Simulation summary

[PET-OMat-S (machine-learned potential)] CrFe4B2Si (I4/mcm): isotropic shear modulus μ (Hill approximation) = 116.6 GPa, Young's modulus (Voigt–Reuss–Hill average) = 292.6 GPa, C11 = 367.2 GPa, C12 = 125.1 GPa, C13 = 130.8 GPa, C33 = 292.6 GPa
[PET-OMat-S+D3(BJ) (machine-learned potential)] monoclinic ordered In0.75Ga0.25Se0.75S0.25 (Pm, No. 6): isotropic shear modulus μ (Hill approximation) = 13.78 GPa, Young's modulus (Voigt–Reuss–Hill average) = 35.41 GPa
[PET-MAD-S 1.6 (machine-learned potential)] tetragonal Rb2AgSbI6 (P4/mmm, No. 123): isotropic shear modulus μ (Hill approximation) = 7.16 GPa, Young's modulus (Voigt–Reuss–Hill average) = 18.97 GPa, C11 = 40.70 GPa, C12 = 10.93 GPa, C13 = 9.18 GPa, C33 = 26.24 GPa
[rigid-ion Morse (force field)] rhombohedral CoNiTi2O6 (R3, No. 146) (remark: not the ground state): isotropic shear modulus μ (Hill approximation) = 77.47 GPa, Young's modulus (Voigt–Reuss–Hill average) = 201.0 GPa, Γ-point frequency of the computational cell's topmost phonon branch = 795.9 cm-1, energy relative to the composition-weighted average of NiTiO3 and CoTiO3 in their R-3 forms = 0.346 meV per atom, polycrystalline Poisson's ratio ν (Hill average) = 0.297, longitudinal wave velocity of the polycrystalline aggregate = 7.410 km/s
[SevenNet-0 (machine-learned potential)] tetragonal CdAg5In2 (I4/mmm, No. 139): isotropic shear modulus μ (Hill approximation) = 10.51 GPa, Young's modulus (Voigt–Reuss–Hill average) = 30.11 GPa, Γ-point frequency of the computational cell's topmost phonon branch = 145.7 cm-1, polycrystalline Poisson's ratio ν (Hill average) = 0.433, longitudinal wave velocity of the polycrystalline aggregate = 3.071 km/s, transverse elastic wave velocity in the polycrystal = 1.058 km/s
[MACE-MPA-0 (machine-learned potential)] orthorhombic YRe2SiB (Cmcm, No. 63): isotropic shear modulus μ (Hill approximation) = 60.32 GPa, Young's modulus (Voigt–Reuss–Hill average) = 162.0 GPa, Γ-point frequency of the computational cell's topmost phonon branch = 661.0 cm-1, polycrystalline Poisson's ratio ν (Hill average) = 0.343, longitudinal wave velocity of the polycrystalline aggregate = 4.967 km/s, transverse elastic wave velocity in the polycrystal = 2.429 km/s
[PET-MAD-S 1.6 (machine-learned potential)] monoclinic ordered Al0.125Ga0.875As0.5Sb0.5 (Pm, No. 6): isotropic shear modulus μ (Hill approximation) = 34.91 GPa, Young's modulus (Voigt–Reuss–Hill average) = 86.98 GPa, Γ-point frequency of the computational cell's topmost phonon branch = 328.9 cm-1, energy relative to the composition-weighted average of Ga2AsSb and Al2AsSb in their R3m forms = -5.121 meV per atom, polycrystalline Poisson's ratio ν (Hill average) = 0.246, empirical Vickers hardness estimate = 5.271 GPa
[PET-OMAD-S (machine-learned potential)] rhombohedral ordered MgSn0.25Si0.75N2 (R3m, No. 160): isotropic shear modulus μ (Hill approximation) = 69.06 GPa, Young's modulus (Voigt–Reuss–Hill average) = 178.5 GPa, C11 = 260.8 GPa, C12 = 95.38 GPa, C13 = 70.05 GPa, C33 = 295.8 GPa
[SevenNet-l3i5 (machine-learned potential)] MgZnSn2O6 (R3): isotropic shear modulus μ (Hill approximation) = 56.51 GPa, Young's modulus (Voigt–Reuss–Hill average) = 149.6 GPa, C11 = 264.7 GPa, C12 = 122.9 GPa, C13 = 79.14 GPa, C33 = 202.5 GPa
[r²SCAN] spinel ZnIn2O4: isotropic shear modulus μ (Hill approximation) = 64.42 GPa, Young's modulus (Voigt–Reuss–Hill average) = 170.0 GPa, C11 = 224.1 GPa, C12 = 123.5 GPa, C44 = 76.03 GPa, polycrystalline Poisson's ratio ν (Hill average) = 0.320
[GFN1-xTB (tight binding)] triclinic AlInGaAs3 (P1, No. 1): isotropic shear modulus μ (Hill approximation) = 21.38 GPa, Young's modulus (Voigt–Reuss–Hill average) = 54.47 GPa, Γ-point frequency of the computational cell's topmost phonon branch = 385.0 cm-1, polycrystalline Poisson's ratio ν (Hill average) = 0.274, empirical Vickers hardness estimate = 3.228 GPa, longitudinal wave velocity of the polycrystalline aggregate = 3.645 km/s
[PBE] monoclinic ordered In0.5Ga0.25Al0.25N (Pm, No. 6): isotropic shear modulus μ (Hill approximation) = 75.88 GPa, Young's modulus (Voigt–Reuss–Hill average) = 194.7 GPa, energy relative to the composition-weighted average of Ga3AlN4 and In3AlN4 in their Pm forms = -1.138 meV per atom, polycrystalline Poisson's ratio ν (Hill average) = 0.283, empirical Vickers hardness estimate = 11.46 GPa, longitudinal wave velocity of the polycrystalline aggregate = 6.511 km/s
[PBE] rhombohedral ordered In0.8Ga0.2Sb (R3m, No. 160): isotropic shear modulus μ (Hill approximation) = 20.18 GPa, Young's modulus (Voigt–Reuss–Hill average) = 51.42 GPa, C11 = 67.54 GPa, C12 = 24.68 GPa, C13 = 20.57 GPa, C33 = 74.18 GPa
[MACE-MPA-0 (machine-learned potential)] orthorhombic Ga3P2N (Cmc21, No. 36): isotropic shear modulus μ (Hill approximation) = 39.26 GPa, Young's modulus (Voigt–Reuss–Hill average) = 98.44 GPa, energy relative to the composition-weighted average of GaN and GaP in their P63mc forms = 139.4 meV per atom, polycrystalline Poisson's ratio ν (Hill average) = 0.254, empirical Vickers hardness estimate = 5.928 GPa, longitudinal wave velocity of the polycrystalline aggregate = 5.108 km/s
[PET-OMAD-S (machine-learned potential)] ScIn3N4 (Pm-3m): isotropic shear modulus μ (Hill approximation) = 107.9 GPa, Young's modulus (Voigt–Reuss–Hill average) = 270.5 GPa, energy relative to the composition-weighted average of ScN and InN in their Fm-3m forms = 56.27 meV per atom, polycrystalline Poisson's ratio ν (Hill average) = 0.254, longitudinal wave velocity of the polycrystalline aggregate = 6.586 km/s, transverse elastic wave velocity in the polycrystal = 3.784 km/s
[PET-MAD-S 1.6 (machine-learned potential)] monoclinic ordered AlP0.5As0.5 (Pm, No. 6): isotropic shear modulus μ (Hill approximation) = 43.59 GPa, Young's modulus (Voigt–Reuss–Hill average) = 109.0 GPa, polycrystalline Poisson's ratio ν (Hill average) = 0.251, empirical Vickers hardness estimate = 6.581 GPa
[PBEsol] orthorhombic ordered CdSe0.25S0.5Te0.25 (Pmm2, No. 25): isotropic shear modulus μ (Hill approximation) = 15.96 GPa, Young's modulus (Voigt–Reuss–Hill average) = 43.57 GPa, Γ-point frequency of the computational cell's topmost phonon branch = 277.8 cm-1, energy relative to the composition-weighted average of Cd4Se3Te and Cd4S3Te in their Pmm2 forms = 5.413 meV per atom, polycrystalline Poisson's ratio ν (Hill average) = 0.365, longitudinal wave velocity of the polycrystalline aggregate = 3.721 km/s
[PBE+D3(BJ)] monoclinic ordered Mg0.5Zn0.5Cl2 (C2/m, No. 12): isotropic shear modulus μ (Hill approximation) = 11.99 GPa, Young's modulus (Voigt–Reuss–Hill average) = 30.63 GPa
[PET-OMat-S+D3(BJ) (machine-learned potential)] Cd5HgSe3Te3 (Cm): isotropic shear modulus μ (Hill approximation) = 11.53 GPa, Young's modulus (Voigt–Reuss–Hill average) = 31.73 GPa, polycrystalline Poisson's ratio ν (Hill average) = 0.375, longitudinal wave velocity of the polycrystalline aggregate = 3.099 km/s, transverse elastic wave velocity in the polycrystal = 1.384 km/s, θD from elastic constants = 146.8 K
[SevenNet-l3i5 (machine-learned potential)] orthorhombic TaMoIr2Si2 (Pmc21, No. 26): isotropic shear modulus μ (Hill approximation) = 58.12 GPa, Young's modulus (Voigt–Reuss–Hill average) = 160.8 GPa, polycrystalline Poisson's ratio ν (Hill average) = 0.383, longitudinal wave velocity of the polycrystalline aggregate = 4.767 km/s, transverse elastic wave velocity in the polycrystal = 2.076 km/s, θD from elastic constants = 284.8 K
[PET-OMAD-S (machine-learned potential)] monoclinic CuGaSSe (Cc, No. 9): isotropic shear modulus μ (Hill approximation) = 30.12 GPa, Young's modulus (Voigt–Reuss–Hill average) = 79.62 GPa, polycrystalline Poisson's ratio ν (Hill average) = 0.322, longitudinal wave velocity of the polycrystalline aggregate = 4.730 km/s, transverse elastic wave velocity in the polycrystal = 2.425 km/s, θD from elastic constants = 298.9 K
[PET-OMAD-S+D3(BJ) (machine-learned potential)] tetragonal ordered Na2Sr0.5Ca0.5V4O12 (P422, No. 89): isotropic shear modulus μ (Hill approximation) = 27.29 GPa, Young's modulus (Voigt–Reuss–Hill average) = 68.77 GPa, Γ-point frequency of the computational cell's topmost phonon branch = 971.8 cm-1, energy relative to the composition-weighted average of Na2SrV4O12 and Na2CaV4O12 in their P4/nbm forms = 0.687 meV per atom, polycrystalline Poisson's ratio ν (Hill average) = 0.260, longitudinal wave velocity of the polycrystalline aggregate = 5.113 km/s
[PBE+D3(BJ)] trigonal ordered In0.25Ga0.75Te0.5Se0.5 (P3m1, No. 156): isotropic shear modulus μ (Hill approximation) = 17.25 GPa, Young's modulus (Voigt–Reuss–Hill average) = 42.90 GPa, C11 = 72.85 GPa, C12 = 20.59 GPa
[PW91] B1 MgO: isotropic shear modulus μ (Hill approximation) = 119.2 GPa, Young's modulus (Voigt–Reuss–Hill average) = 283.4 GPa, C11 = 273.3 GPa, C12 = 91.11 GPa, C44 = 142.7 GPa, polycrystalline Poisson's ratio ν (Hill average) = 0.189; vs observed: shear modulus = 129 GPa, Young's modulus = 294.7 GPa (ceramic, 298 K, density 3.506 g/cm3), C11 = 286 GPa (single crystal, 293 K, ultrasonic), C12 = 96.4 GPa (single crystal, 300 K, resonant ultrasound spectroscopy), C44 = 155.8 GPa (293 K), Poisson's ratio = 0.18 (rock salt, 293 K)